{"formula": "substrate-free alpha-Al₂O₃ film (R-3c corundum) with (11-20) orientation and 6 layers of cations", "case": "indexed on a 4.8 × 4.8 × 13.0 Å cell, with 1 H2O taken up on each face per 36 Å² cell", "xc": "r2SCAN+rVV10", "remark": "not checked against measurements", "surface stress f along the 5.12 Å cell axis (f > 0 for tension) [N/m]": -1.51, "surface stress σs perpendicular to the 5.12 Å cell vector (negative if compressive) [N/m]": 1.59, "absolute value of the shear surface stress τxy with x parallel to the 5.12 Å lattice vector [N/m]": 0.59}
{"formula": "self-standing TiO₂(010) film of 4 cationic layers derived from the bulk brookite structure", "case": "indexed on a 9.2 × 5.4 × 5.1 Å cell, bare", "xc": "r2SCAN+rVV10", "remark": "not checked against measurements", "surface stress f along the 5.12 Å cell axis (f > 0 for tension) [N/m]": 0.69, "surface stress σs perpendicular to the 5.12 Å cell vector (negative if compressive) [N/m]": -2.17, "absolute value of the shear surface stress τxy with x parallel to the 5.12 Å lattice vector [N/m]": 0.00}